{"formula": "HfFe6Ge6", "sg": "P6/mmm", "xc": "DFT-r2SCAN", "λ at the reflectance dip [nm]": 450, "reflectance R(λ_dip) [%]": 46}
{"formula": "Ag2BiSbTe4", "sg": "I-4m2", "xc": "r²SCAN+rVV10", "λ at the reflectance dip [nm]": 570, "reflectance R(λ_dip) [%]": 64}
{"formula": "Mg2Ru2Sn", "sg": "P4/mbm", "xc": "DFT-r2SCAN", "λ at the reflectance dip [nm]": 400, "reflectance R(λ_dip) [%]": 41}
{"formula": "Dy2Pd2Pb", "sg": "P4/mbm", "xc": "DFT-r2SCAN", "λ at the reflectance dip [nm]": 540, "reflectance R(λ_dip) [%]": 49}
{"formula": "SrCa5Ag6", "sg": "P2/m", "xc": "DFT-r2SCAN", "λ at the reflectance dip [nm]": 690, "reflectance R(λ_dip) [%]": 53}
{"formula": "BaSrNiCu", "sg": "R3m", "xc": "r²SCAN+rVV10", "λ at the reflectance dip [nm]": 670, "reflectance R(λ_dip) [%]": 44}
{"formula": "La4CoRu3Si4", "sg": "P-4m2", "xc": "DFT-r2SCAN", "λ at the reflectance dip [nm]": 440, "reflectance R(λ_dip) [%]": 41}
{"formula": "La2AgZn", "sg": "Fm-3m", "xc": "DFT-r2SCAN", "λ at the reflectance dip [nm]": 580, "reflectance R(λ_dip) [%]": 54}